First-principles data

| Compound | System | Method | Remark | Adsorption energy (negative if bound) [eV] |
|---|---|---|---|---|
| HNO3 adsorbed on α-cristobalite SiO2(101) with 4.9 single silanols per nm² | coverage 0.61 per nm², intact | HSE06-D3//r2SCAN+rVV10 | the same calculation in r2SCAN+rVV10 missed its lab check | -0.71 |